compound	space group	case	theory	mean electron mass [electron masses]
half-Heusler FeSbTa	-	-	WC	0.34
MoS2	-	2D sheet, biaxial in-plane strain ε = +1.2%	RPBE	0.44
C5Si4Sn	R3m	-	GGA-PBEsol	0.37
Al2SSe	-	2D sheet	GGA-PBE	0.53
Ga3ScO6	R-3	-	GGA-PBEsol	0.32
AlGa3In2N6	Cm	-	BLYP	0.13
LiOTeY	P3m1	-	LAK	0.84
Ga6AlP3As4	R3m	+1% biaxial strain in the (0001) plane	GGA-PBEsol	0.16
ZrSiO4	P21212	-	GGA-PBE	1.00
Ge6Si5Sn	Pm	-	r²SCAN	0.28
C8Si7Sn	P3m1	-	GFN1-xTB (tight binding)	0.85
Ge4SSe3	Pm	-	GLLB-SC	0.26